1. rutile-phase TiO2 containing 2 Ga in place of Ti and 1 vacant O site per 8 formula units, coherent epitaxial (101) film on MoO2, most stable of the arrangements tested, P1 structure: PBEsol (remark: not checked against measurements; for one orientation of the dopants; the film keeps a shear from its dopants' order) in-plane film strain due to the basal lattice mismatch (positive if tensile) 5.48 %, film in-plane strain set through cell parameter c (positive in tension) -6.56 %